Computed values

amorphous In-Ga-Zn-O (In:Ga:Zn = 1:4:1), O atom (neighbours Ga at 1.83 Å (which has 4 O), Ga at 1.96 Å (4 O), Zn at 1.98 Å (4 O); 2.56 Å from the defect) at an O vacancy holding one H (charge +1; as H on metal; the missing O was bonded to 2 Ga and 1 Zn; nearest metals Zn at 1.6 Å, Ga at 1.7 Å, Ga at 3.1 Å, Ga at 3.1 Å and Ga at 3.3 Å) by HSE06 ΔSCF on r2SCAN geometries (remark: not checked against measurements; a learned potential made the glass; without the cell's charged background, about 0.2 eV higher per unit of positive charge) → ΔBE(O 1s) relative to the O mean in the defect-free film -0.45 eV
amorphous Ga-Zn-O with Ga:Zn = 2:1, O atom (neighbours Ga at 1.83 Å (which has 4 O), Ga at 1.93 Å (4 O), Ga at 2.11 Å (5 O); 1.51 Å from the defect) at an O vacancy (charge +2; the missing O was bonded to 3 Ga; nearest metals Ga at 1.9 Å, Ga at 1.9 Å, Ga at 2.1 Å, Ga at 3.2 Å and Zn at 3.5 Å) by HSE06 ΔSCF on r2SCAN geometries (remark: not checked against measurements; a learned potential made the glass; includes a lasting rearrangement of the glass; without the cell's charged background, about 0.2 eV higher per unit of positive charge) → ΔBE(O 1s) relative to the O mean in the defect-free film 0.44 eV